DFT results

Q: What does ωB97X-D3(BJ) give for gaseous V(NH2)3⁺ (doublet, cation of: triamidovanadium)?
A: The Hirshfeld charge q(V) is 0.77 e, the minimum Hirshfeld charge of any NH2 ligand is 0.06 e, the highest charge on a coordinated NH₂ group from Hirshfeld population analysis is 0.08 e, the net Hirshfeld spin population at the V site is 1.12, the minimum Hirshfeld fragment spin population ρ$_{s}$ among the NH₂ ligands is -0.06 and the maximum integrated Hirshfeld spin density on one amido group is 0.00.

Task: estimate the ωB97X-D3(BJ) result for gaseous VOCl3⁻ (doublet, anion of: trichlorooxovanadium).
Answer: Hirshfeld charge q(V) 0.31 e, Hirshfeld charge q(O) -0.34 e, per-atom Cl Hirshfeld charge -0.33 e, net Hirshfeld spin population at the V site 0.96, net Hirshfeld spin population at the O site -0.08 and Hirshfeld ρ$_{s}$ per Cl atom 0.05

Q: What does ωB97X-D3(BJ) give for gaseous VMe (name: methylvanadium)?
A: The Hirshfeld charge q(V) is 0.26 e, the net Hirshfeld charge on the Me ligand is -0.26 e, the net Hirshfeld spin population at the V site is 3.94 and the CH3 spin population (Hirshfeld) is 0.06.

Q: What does ωB97X-D3(BJ) give for gaseous VH2 (name: vanadium dihydride)?
A: The Hirshfeld charge q(V) is 0.41 e, the per-atom H Hirshfeld charge is -0.20 e, the net Hirshfeld spin population at the V site is 3.00 and the Hirshfeld ρ$_{s}$ per H atom is 0.00.

Task: estimate the ωB97X-D3(BJ) result for gaseous V(NH2)2 (name: diamidovanadium).
Answer: Hirshfeld charge q(V) 0.40 e, Hirshfeld partial charge of each amido group -0.20 e, net Hirshfeld spin population at the V site 2.98 and Hirshfeld spin population of each amido (NH₂) group 0.01

Q: What does ωB97X-D3(BJ) give for gaseous VBr4⁻ (triplet, anion of: vanadium tetrabromide)?
A: The Hirshfeld charge q(V) is 0.16 e, the per-atom Br Hirshfeld charge is -0.29 e, the net Hirshfeld spin population at the V site is 1.85 and the Hirshfeld ρ$_{s}$ per Br atom is 0.04.

Q: What does ωB97X-D3(BJ) give for gaseous VO(OMe)⁺ (doublet, cation of: methoxooxovanadium)?
A: The Hirshfeld charge q(V) is 1.11 e, the Hirshfeld partial charge on the terminal oxygen bound to the central vanadium is -0.20 e, the methoxy group Hirshfeld charge q(OMe) is 0.08 e, the net Hirshfeld spin population at the V site is 1.06, the Hirshfeld spin on the terminal O bound directly to the central V is -0.07 and the Hirshfeld spin on the OMe ligand is 0.01.